Q: What does HSE give for O on N's site next to a vacancy of Al in wurtzite AlN in P63mc (charge +1, spin 3/2, about Cs symmetry, nucleus: Al with 4 N at 1.87 to 1.88 Å, 1.88 Å from the atom with the most spin, mean of 2 alike, the lower in isotropic coupling's size of 2 such) (remark: a state with opposed spins is lower; the ground state is unsure)?
A: The quadrupole coupling eQVzz/h of ²⁷Al is -3.06 MHz, the field-gradient asymmetry η is 0.88, the net spin on the atom (in its Voronoi cell) is 0.001 electrons, the net s spin on the atom (in its PAW sphere) is -0.003 electrons, the net p spin on the atom (in its PAW sphere) is -0.005 electrons and the net d spin on the atom (in its PAW sphere) is 0.005 electrons.

Q: What does DD-PBE0 on HSE06 geometries give for an aluminum self-interstitial in α-aluminium oxide (charge -2, spin 1/2, about C3 symmetry, nucleus: Al with 3 O at 1.80 Å and 1 Al at 2.25 Å, part of the defect, 2.42 Å from the atom with the most spin) (remark: the state is in doubt)?
A: The quadrupole coupling eQVzz/h of ²⁷Al is -25.5 MHz and the net spin on the atom (in its Voronoi cell) is 0.314 electrons.